{"formula": "tetragonal BaMg2Pt2 (001)", "sg": "I4/mmm", "case": "terminated by Pt over 2 Mg", "xc": "r2SCAN", "work function Φ [eV]": 4.36}
{"formula": "monoclinic HfO2", "sg": "P21/c", "case": "N on O's site next to interstitial H", "xc": "PBE0", "remark": "the host may rearrange around N_O–H_i(+6); N_O–H_i(+6) may not be converged; the host may rearrange around N_O–H_i(+5); N_O–H_i(+5) may not be converged", "(6+/5+) charge transition level above the VBM [eV]": 0.69}
{"formula": "monoclinic La2Ti2SiO9", "sg": "C2/m", "case": "Si-site vacancy", "xc": "r2SCAN with HSE06 band edges", "(+/0) charge transition level above the VBM [eV]": 1.63, "(+/0) charge transition level below the CBM [eV]": 2.62, "(0/-) charge transition level above the VBM [eV]": 1.95, "(0/-) charge transition level below the CBM [eV]": 2.31}
{"formula": "Ba2Cd2Sb3", "sg": "C2/m", "case": "(111) surface, ending in Ba over Cd, from the bulk band edges", "xc": "r2SCAN+rVV10", "EA [eV]": 2.81}
{"formula": "rhombohedral La2MgMnO6", "sg": "R-3", "case": "neutral O-site vacancy, in the oxygen-rich limit", "xc": "r2SCAN+U", "defect formation enthalpy ΔH_f [eV]": 4.47}
{"formula": "wurtzite boron monophosphide", "sg": "P6_3mc", "case": "self-trapped hole", "xc": "r2SCAN", "remark": "no self-trapped carrier was found", "self-trapping energy [eV]": 0.00}
{"formula": "Zr2PdSb3", "sg": "P-4m2", "case": "(100) surface, ending in ZrSb2 over ZrPdSb and, on the other side, ending in ZrPdSb over ZrSb2", "xc": "r2SCAN", "mean specific surface energy [J/m2]": 1.30, "mean direction-averaged surface stress (tensile positive) [N/m]": 0.6}
{"formula": "brownmillerite C2A", "case": "Ca-on-Al antisite defect, on the 4a site, fractional coordinates 0, 0, 0.49", "xc": "HSE06", "remark": "further charges may be stable", "emission FWHM at 300 K for electron capture in charge state 0 [eV]": 0.84}